Simulation summary

Within HSE06, interstitial Tc in diamond cubic Si [Fd-3m] (charge 0, spin 1/2, about D2d symmetry, nucleus: Si with 4 Si at 2.33 to 2.39 Å and 1 Tc at 2.45 Å, 2.45 Å from the atom with the most spin, mean of 4 alike) (remark: sensitive to the k-mesh) is found to have a Voronoi atomic spin population ρ of 0.070 electrons, a site-projected net spin of s character (PAW sphere) of 0.001 electrons and an atomic p spin population ρp (PAW sphere) of 0.026 electrons.